Calculated properties

* short-circuited asymmetric capacitor of tetragonal BaTiO3 (001) (P4mm) on SrRuO3(001) with SrO termination, topped by Au(001), 17 cation planes thick, ending in TiO2, cubic perovskite SrRuO3 and fcc Au strained to fit the film, abrupt single-domain model, polarized away from the top interface, reached by spontaneous reversal from the opposite polarity: r²SCAN+rVV10 (remark: not checked against measurements) εzz at the film center (relative to bulk at the same in-plane lattice) -0.2 %, bulk ⟨Δz⟩ (mean out-of-plane polar cation–anion offset) 0.14 Å